Calculated properties

Within r2SCAN, P at the coincidence interface of Rh(111) with Ta-terminated WC-type TaN(0001) (most stable site, one solute atom per 1.00 nm², matched at 16:13 surface cells, rotated by 13.9°, TaN strained by 1.5% and 1.5%) (remark: an idealized interface, with no sites tried inside the TaN) is found to have a solute-to-nearest-Rh distance for the P solute of 2.35 Å, a solute-to-nearest-Ta distance for the P solute of 2.61 Å, a Bader charge on the P solute atom of -0.23 e and a volume of the Voronoi polyhedron around the P solute of 12.7 Å^3.
Within r2SCAN, phosphorus impurity at the CSL Σ3 (111)[1-10] symmetric tilt boundary in face-centred cubic rhodium (most stable site, one solute atom per 0.75 nm²) is found to have a solute-to-nearest-Rh distance for the P solute of 2.50 Å, a Bader charge on the P solute atom of -0.09 e and a volume of the Voronoi polyhedron around the P solute of 13.3 Å^3.
Within r2SCAN, phosphorus at the coincidence-lattice interface of rhodium (111) with the (0001) face of β-phase Si3N4 (most stable site, one solute atom per 1.56 nm², matched at 25:3 surface cells, rotated by 30°, Si3N4 strained by 2% and 2%) (remark: an idealized interface, with no sites tried inside the Si3N4) is found to have a solute-to-nearest-Rh distance for the P solute of 2.35 Å, a Bader charge on the P solute atom of 0.10 e and a volume of the Voronoi polyhedron around the P solute of 13.6 Å^3.